Calculated properties

compound & case & method & remark & result \\
\hline
CH$_{3}$C(CH)CH$_{3}$ adsorbed on tetragonal MoSi$_{2}$(110) with mixed Mo/Si termination & - & rev-vdW-DF2 & - & shortest C–Si bond length between adsorbate and surface 1.88 Å; shortest C–Mo bond length between adsorbate and surface 2.27 Å; shortest H–Mo bond length between adsorbate and surface 2.08 Å; longest intra-adsorbate C-C bond length 1.53 Å \\
Ni(EtCp)2 adsorbed on Ni/Si-terminated NiSi(111) precovered with 5.2 Cl per nm² & A = 1.54 nm² & rev-vdW-DF2 & the layer rearranges into a higher form than its reference, and a lower one may exist; the search may have missed a lower arrangement of the layer & shortest C–Si bond length between adsorbate and surface 1.96 Å; longest intra-adsorbate C-C bond length 1.55 Å; maximum Ni-C bond length within the adsorbate 2.14 Å \\
cyclo[CH2CHCHCHCHCH] adsorbed on Ru/Si-terminated CsCl-type RuSi(110) precovered with 14.4 Si per nm² & 0.97 nm² cell & rev-vdW-DF2 & - & shortest C–Si bond length between adsorbate and surface 1.91 Å; longest intra-adsorbate C-C bond length 1.53 Å \\